compound	symmetry	case	functional	remark	net spin on the atom (in its Voronoi cell) [electrons]
4H-SiC	P6$_{3}$mc	rhenium substituting for silicon (Re$_\text{Si}$), 4H polytype, charge +1, spin 1, on the quasi-cubic site of Si, about C3v symmetry, nucleus: C with 3 Si at 1.90 to 1.91 Å and 1 Re at 1.99 Å, 1.99 Å from the atom with the most spin	r2SCAN on HSE06 geometries	-	0.055
HfO2	Pca21	Y on Hf's site next to Zr on Hf's site, charge 0, spin 1/2, about C1 symmetry, nucleus: Zr with 7 O at 2.04 to 2.25 Å, part of the defect, 4.38 Å from the atom with the most spin	DD-PBE0 on HSE06 geometries	the electron may be partly the host's own	0.000